Calculated properties

Crystal; Case; Method; Remark; Energy of the +3/+2 transition level relative to the valence-band edge of GaN [eV]
an N vacancy near the interface of Si3N4 on GaN(1-100); 2.5 Å into the amorphous Si3N4 from interface 2, at a site bonded to 3 Si; TASK; "one site in one model; a metastable level in HSE06; not converged with the cell's size; the same calculation in HSE06 missed its lab check"; 1.23